Computed values

Formula; System; Functional; Remark; Work function of the uncoated surface [eV]
bare Cu(111) substrate; ordered monolayer of the thiol C11H24S (R-SH → RS* + ½ H2, R = undecyl), coverage 5.21 molecules nm⁻², 2 per surface cell; rev-vdW-DF2; not checked against measurements; 5.07